Task: estimate the revPBE result for rock-salt UO.
Answer: local spin moment on U 1.65 μ_B